{"formula": "amorphous In-Zn oxide (In:Zn = 1:3)", "case": "Zn atom (bonded to 4 O; 3.31 Å from the defect) at an O vacancy holding one H (charge -1; as H on metal; the missing O was bonded to 3 In and 1 Zn; nearest metals In at 1.7 Å, Zn at 2.0 Å, Zn at 2.2 Å, Zn at 2.7 Å and Zn at 3.0 Å)", "xc": "HSE06 on r2SCAN geometries", "remark": "such values missed their lab check; a learned potential made the glass; it may ionize in a larger cell; metals trap two of the electrons, and in HSE06 such forms are almost never as stable as charge +1", "quadrupole coupling C_Q of ⁶⁷Zn [MHz]": 16.2}
{"formula": "MoO⁺ formation from gas-phase MoO₂ (e⁻ + MoO₂ → MoO⁺ + O + 2e⁻)", "xc": "B2GP-PLYP-D3(BJ)//ωB97X-D3(BJ)", "remark": "not checked against measurements; a ground state's spin is unsure", "thermochemical threshold energy at 0 K [eV]": 14.04}
{"formula": "HfC (hafnium carbide)", "sg": "Fm-3m", "case": "Hᵢ diffusion, at the highest-energy saddle point for 3D diffusion, H coordinated by 4 C and 4 Hf", "xc": "r2SCAN", "Bader charge of H [e]": -0.24, "Bader volume of H [Å³]": 3.2}
{"formula": "clean (110)-oriented InP surface", "case": "reaction Zn(CH3)2(g) → ZnCH3* + CH3* (dissociative adsorption; ZnCH3 goes to the P atom and CH3 to the In atom) at two bonded surface atoms (bare In and bare P), 1.47 nm² supercell", "xc": "HSE06-D3(BJ)//r2SCAN+rVV10", "remark": "not checked against measurements", "adsorption energy before reaction (negative if bound) [eV]": -1.05, "reaction energy (from the separated reactants to the product) [eV]": -1.48}
{"formula": "zinc-blende aluminum arsenide", "sg": "F-43m", "case": "arsenic monovacancy (V_As), defects of charge +3 at 1 × 10²⁰ cm⁻³, no scattering by free electrons or holes", "xc": "HSE06 (partly with r2SCAN force constants) + T-matrix and Boltzmann transport", "remark": "the same calculation in r2SCAN missed its lab check on dopants that give free carriers; the defect's scattering is probably a little low; a lower structure may have been missed; this charge state may not be the stable one", "reduction of the lattice thermal conductivity at 300 K [%]": 78, "added thermal resistivity at 300 K [m K/kW]": 36}
{"formula": "gas-phase ligand exchange Cu(P(CH3)3)(acac) + AlH3 → CuH(P(CH3)3) + AlH2(acac)", "case": "acac: acetylacetonate", "xc": "PW6B95-D3(BJ)//ωB97X-D3(BJ)", "remark": "not checked against measurements", "transition-state enthalpy at 298 K (relative to the separated reactants, singlet path, step 2 of 2) [kJ/mol]": -168.4}
{"formula": "Σ35 (513)[11-2] symmetric tilt grain boundary in fcc Al", "xc": "RPBE", "remark": "not checked against measurements", "work of separation [J/m²]": 1.39}
{"formula": "restructured, hydroxylated h-La₂O₃(0001) surface bearing OH, after uptake of 1.7 HCl molecules per nm²", "case": "1.20 nm² supercell", "xc": "r2SCAN+rVV10", "remark": "a rebuilt layer, which a real surface needn't reach", "mean Bader charge (added Cl bonded to 2 La) [e]": -0.80, "mean Cl-La bond length (added Cl bonded to 2 La) [Å]": 3.066}
{"formula": "amorphous Si3N4 with 4.3 NH2 and 4.3 NH per nm²", "case": "bis(ethylcyclopentadienyl)ruthenium adsorbed on a full inhibitor layer of benzotriazole (bound by benzotriazole + NH2* → C6H4N3* + NH3; 3.4 per nm²), less one molecule per cell,, 1.16 nm² cell", "xc": "transition-state theory on ωB97M-V//r2SCAN+rVV10", "remark": "not checked against measurements; one patch of a glass that a learned potential made; the slab has a lower form; with estimated vibrations", "Arrhenius activation energy of molecular desorption (250 °C) [eV]": 1.23, "log10 of the rate constant of molecular desorption in s⁻¹ (150 °C)": 3.6, "log10 of the rate constant of molecular desorption in s⁻¹ (250 °C)": 6.4, "log10 of the rate constant of molecular desorption in s⁻¹ (350 °C)": 8.3}
{"formula": "Cu₂O(100) with bridging OH at an areal density of 5.6/nm², standing in for copper's native oxide", "case": "reaction Ru(acac)2(CO)2 → Ru(acac)(CO)2* + acac* (Ru(acac)2(CO)2 = bis(acetylacetonato)dicarbonylruthenium), surface cell area 1.43 nm²", "xc": "r2SCAN+rVV10", "remark": "this method missed its lab check on barriers; a lower path may exist", "activation barrier (from the adsorbed state) [eV]": 1.20, "transition-state energy (relative to the separated reactants) [eV]": 0.07}
{"formula": "short-circuited Pt(001)/PbTiO₃(001)/Pt(001) capacitor with a tetragonal P4mm film", "case": "17 cation planes thick, ending in TiO2, at -2% biaxial strain, fcc Pt strained to fit the film, abrupt single-domain model, planes counted from the interface that the polarization points away from", "xc": "r2SCAN+rVV10", "remark": "not checked against measurements", "out-of-plane polar cation-anion offset in cation plane 7 [Å]": 0.46, "out-of-plane polar cation-anion offset in cation plane 8 [Å]": 0.65, "out-of-plane polar cation-anion offset in cation plane 9 [Å]": 0.46, "out-of-plane polar cation-anion offset in cation plane 10 [Å]": 0.65, "out-of-plane polar cation-anion offset in cation plane 11 [Å]": 0.46, "out-of-plane polar cation-anion offset in cation plane 12 [Å]": 0.66}
{"formula": "hexagonal wurtzite AlN having Ca on 6.25% of its cation sites and compensating vacancies on 2.08% of its N sites", "case": "fully relaxed Al₄₅Ca₃N₄₇ supercell, one special quasi-random structure", "xc": "PBEsol", "remark": "the same calculation in r2SCAN+rVV10 missed its lab check", "optical permittivity perpendicular to c": 4.80, "optical permittivity along c": 5.05}
{"formula": "gaseous RuI2(CO)⁺", "case": "doublet, cation of: carbonyldiiodoruthenium", "xc": "r2SCAN-D4//ωB97X-D3(BJ)", "remark": "a ground state's spin is unsure", "electronic energy of the quartet relative to the doublet [eV]": -0.07}
{"formula": "wet-etch step in which aqueous HF₂⁻ and NH₄⁺ together break the Si-O bond of the SiO₂ model Si(OH)₂F-OSi(OH)₃", "case": "3 more waters included explicitly, 1 mol dm⁻³ etchant with its components already associated, proceeds associatively", "xc": "PBE0-D3(BJ)/SMD//B3LYP-D4", "remark": "this method missed its lab check", "Gibbs energy barrier at 25 °C (largest rise from the reactants or any minimum reached first) [kJ/mol]": 44.9, "log10 of the Eyring rate per bond in s⁻¹ (25 °C, 1 mol/L of preassociated etchant)": 4.9}
{"formula": "Ca-doped wurtzite ZnO with Ca on 8.33% of cation sites", "case": "(0001) layer biaxially strained by +2%, one Zn₄₄Ca₄O₄₈ quasirandom cell, no configurational averaging", "xc": "PBEsol", "remark": "not checked against measurements", "lattice constant a [Å]": 3.338, "lattice constant c [Å]": 5.102}
{"formula": "SiO₂ on Si(001)", "case": "Si dangling bond (backed by three Si, a centre of the Pb family) near the interface, 1.0 angstroms inside the silicon from interface 1", "xc": "HSE06", "remark": "one site in one model", "net spin moment (charge state -1) [μB]": 0.00, "length of the Si atom's shortest bond, to Si (charge state -1) [Å]": 2.337, "intrinsic atomic orbital (IAO) charge of the Si atom (charge state -1) [e]": -0.39}
{"formula": "clean TiN(100) surface", "case": "1-octanethiol adsorbed, surface cell area 1.78 nm²", "xc": "r2SCAN+rVV10", "change in the cell's dipole moment on adsorption (positive if its positive end points outward) [e Å]": 0.41, "change in work function on adsorption [eV]": -0.42, "zero-point correction to the adsorption energy [eV]": 0.00, "harmonic entropy of adsorption (250 °C, 1 bar) [J/(mol K)]": -219}
{"formula": "Bi substituting for Cu at the Σ5 (310)[001] symmetric tilt grain boundary in fcc Cu", "case": "one Bi atom per 0.20 nm² of boundary, pulled along its normal at 0 K with the lateral lattice held, 40-site bicrystal 3.6 Å across at its narrowest with boundaries 12 Å apart, strain counted from the clean bicrystal's length, tension positive", "xc": "r2SCAN", "normal stress (at 15.75% strain) [GPa]": 10.1, "normal stress (at 16.5% strain) [GPa]": 10.3, "normal stress (at 18% strain) [GPa]": 10.4}
{"formula": "aqueous conversion of [Co(C3H4N2)2(H2O)4]²⁺ (octahedral, quartet, ligand bound by 2 ring N, protonated at ring N ×2) to [Co(C3H4N2)2(H2O)2]²⁺ (tetrahedral, quartet, ligand bound by 2 ring N, protonated at ring N ×2)", "case": "balanced by liquid water; ligand, in any protonation state: imidazole", "xc": "LC-ωPBE-D3(BJ)/SMD//B3LYP-D4 with no outer waters", "remark": "not checked against measurements", "standard Gibbs energy change at 25 °C [kJ/mol]": 9.6}
{"formula": "WSi2", "sg": "I4/mmm", "case": "slip by 1/2[1-11] on (110), between atomic planes 2.26 Å apart, under 2% tensile biaxial strain in the plane", "xc": "PBEsol on r2SCAN geometries", "remark": "not checked against measurements", "unstable stacking fault energy (also relaxed sideways) [mJ/m²]": 1925}
{"formula": "the gas-phase dissociative ionization e⁻ + CoCl(tmeda) → Co(tmeda) + Cl⁺ + 2 e⁻", "case": "tmeda: tetramethylethylenediamine", "xc": "PBE0-D3(BJ)//ωB97X-D3(BJ)", "remark": "not checked against measurements; a ground state's spin is unsure", "thermochemical threshold energy at 0 K [eV]": 18.02}
{"formula": "RbGa₇", "sg": "R-3m", "case": "structure optimized with r2SCAN", "xc": "LAK", "product ρλ of resistivity and mean free path (constant mean free path, along a) [×10⁻¹⁶ Ω m²]": 38.9, "product ρλ of resistivity and mean free path (constant mean free path, along c) [×10⁻¹⁶ Ω m²]": 311, "product ρλ of resistivity and mean free path (constant mean free path, from the conductivity's mean over directions) [×10⁻¹⁶ Ω m²]": 54.9}
{"formula": "cyclo[CH₂CH₂CH₂CH₂CHCH]* ⟶ cyclo[CH₂CH₂CH₂CHCHCH]* + H* on Mo₅Si₃(110) with Si termination", "xc": "rev-vdW-DF2", "remark": "this method missed its lab check", "activation barrier from the adsorbed reactant [eV]": 0.76, "energy of the transition state relative to the gas-phase reactant [eV]": -0.69}
{"formula": "La-doped wurtzite AlN with La on 33.3% of cation sites", "case": "Al₃₂La₁₆N₄₈ SQS (one configuration), (0001) film strained biaxially by -2%, homogeneous +P to -P or reverse switching through the layered hexagonal structure", "xc": "r2SCAN+rVV10", "remark": "not checked against measurements", "energy of the reversed state relative to the start, with the dopants left in place [meV per formula unit]": 52.4, "spontaneous polarization (half the charge switched along c) [μC/cm²]": 122.0}
{"formula": "reaction Ir(hfac)* → Ir* + hfac* on Ir(111)", "case": "hfac: hexafluoroacetylacetonate", "xc": "harmonic transition-state theory on RPBE//rev-vdW-DF2", "remark": "the barrier may be too low, as DFT didn't follow the whole path; DFT didn't follow the whole path", "log10 of the forward rate constant in s⁻¹ (200 °C)": -8.4, "log10 of the forward rate constant in s⁻¹ (300 °C)": -4.7, "log10 of the forward rate constant in s⁻¹ (400 °C)": -2.2, "log10 of the backward rate constant in s⁻¹ (300 °C, per site at unit coverages)": 13.1}
{"formula": "amorphous Al2O3 with 7.2 OH per nm²", "case": "reaction C5H9O2* + H2 → tBuCOOH + H* at a full inhibitor layer of pivalic acid (bound by tBuCOOH + OH* → C5H9O2* + H2O; 3.6 per nm²), 1.11 nm² cell, gas at 10 Pa", "xc": "transition-state theory on optB88-vdW//r2SCAN+rVV10", "remark": "r2SCAN+rVV10 missed its lab check on layers' densities and losses; a higher saddle may lie on the way; one patch of a glass that a learned potential made; the loss may only thin the layer; the slab has a lower form", "log10 of the net rate per site in s⁻¹, ignoring competing reactions (150 °C)": -21.1, "log10 of the net rate per site in s⁻¹, ignoring competing reactions (250 °C)": -15.4, "log10 of the net rate per site in s⁻¹, ignoring competing reactions (350 °C)": -11.7, "log10 of the net rate per site in s⁻¹, ignoring competing reactions (450 °C)": -9.0}
{"formula": "(01-12) InF₃", "case": "top In atom (originally bonded to 6 F), 1.17 nm² supercell", "xc": "r2SCAN+rVV10", "Bader charge of the In atom [e]": 2.23, "length of the In atom's shortest bond to the surface [Å]": 2.08}
{"formula": "Si-terminated fluorite NiSi₂(111)/O/Si-terminated fluorite NiSi₂(111) junction with 8 O atoms/nm²", "case": "bottom-up stacking order, aligned close-packed rows, the two electrodes twinned with respect to each other", "xc": "RPBE", "remark": "the same calculation in r2SCAN missed its lab check; an idealized interface; the parted faces rebuild", "work of separation (at the weakest cut) [J/m²]": 1.04}
{"formula": "HfN (hafnium nitride)", "sg": "Fm-3m", "case": "vacancy-assisted ruthenium migration, substitutional on the Hf site, paired with V_Hf", "xc": "optB86b-vdW on r2SCAN geometries", "remark": "not checked against measurements; a lower path may be missing; activation energies built on it missed their lab check", "migration barrier (in all three dimensions) [eV]": 2.71, "top of the highest hop in which the guest moves (above the lowest guest-vacancy pair) [eV]": 2.71}
{"formula": "intermediate in the aqueous cleavage of the Ge-Si bond of GeH2(SiH3)-SiH3 (a cluster model of SiGe) by HO2⁻ (keeping its O-O bond)", "case": "3 further explicit waters, etchant at 1 mol/L, direct path with no adduct; at this point: with the bond broken and a new group on the center", "xc": "ωB97M-V/SMD//B3LYP-D4", "intrinsic atomic orbital charge on the central Ge [e]": 0.65, "intrinsic atomic orbital charge on the leaving Si [e]": -0.23, "Ge-O Wiberg bond order (new bond)": 0.66}
{"formula": "gas-phase ion-pair formation e⁻ + Nb(NtBu)(OH)3 → Nb(NtBu)(OH)2⁺ + OH⁻ + e⁻", "xc": "PBE0-D3(BJ)//ωB97X-D3(BJ)", "remark": "not checked against measurements", "thermochemical threshold energy at 0 K [eV]": 10.06}
{"formula": "O vacancy in amorphous In–Ga–Zn–O with a cation ratio In:Ga:Zn of 4:2:3", "case": "O site with 2 In + 2 Zn neighbours, averaged over 3 sites, E_F = CBM, ½O₂ reference", "xc": "HSE06", "remark": "a learned potential made the glass; not checked against measurements; some of its traps are shallow in r2SCAN, and may ionise in a larger cell", "formation energy (charge 0) [eV]": 3.56}